Calculated properties

[scalar-relativistic r²SCAN] single gas-phase pair of neutral Ge and Lu atoms, lowest electronic state found, the interaction energy over the bare nuclei's repulsion (remark: not checked against measurements): screening function (0.35 Å apart) = 0.0851, screening function (0.4 Å apart) = 0.0656, screening function (0.45 Å apart) = 0.0516, screening function (0.5 Å apart) = 0.0411, screening function (0.6 Å apart) = 0.0264, screening function (0.7 Å apart) = 0.0169
[r²SCAN ΔSCF] am-InGaZnO4, O atom (neighbours Ga at 1.85 Å (which has 4 O), Zn at 2.00 Å (4 O), In at 2.09 Å (6 O), Zn at 2.14 Å (5 O); 2.42 Å from the defect) at interstitial H (charge -1; as H on metal; nearest metals Zn at 1.6 Å, Zn at 1.7 Å, Ga at 2.5 Å, Ga at 2.8 Å and In at 3.5 Å) (remark: not checked against measurements; a learned potential made the glass; usually not the lowest form at this charge; includes a lasting rearrangement of the glass; without the cell's charged background, about 0.2 eV higher per unit of positive charge): core-level O 1s binding-energy shift (relative to its element's mean in the defect-free film) = -0.09 eV